At the DFT-PBEsol level, In2Al2SbAsP2 (Pmm2) (2 + 2 superlattice) shows a mean distance from Sb to its 4 nearest neighbours of 2.685 Å.
At the HSE06@PBE level, a two-dimensional crystal of gallium(II) telluride (bilayer, one layer rotated by 180°, Te at the hollow site) shows a theoretical smallest direct gap of 1.808 eV.